Calculations on the complex formed by C on the Si site and a F atom occupying a C lattice site in 4H-SiC (4H polytype, charge state +2, point group Cs) with PBEsol at r2SCAN's lattice yield an average C–C bond length over 3 bonds to the defect C of 1.545 Å and an average distance between the defect F atom and 2 neighboring Si atoms of 1.954 Å.